1. O4 Pb3 Zn1 (space group I4mm): LDA calculated direct gap E_g,dir 1.793 eV
2. GaAlAs2 (space group Cm): GLLB-SC calculated direct gap E_g,dir 1.606 eV
3. Ba3 O9 Ti2 Zr1 (space group Cmm2): PBE calculated direct gap E_g,dir 2.391 eV
4. NaLiNb2O6 (space group R3): PBEsol calculated direct gap E_g,dir 3.298 eV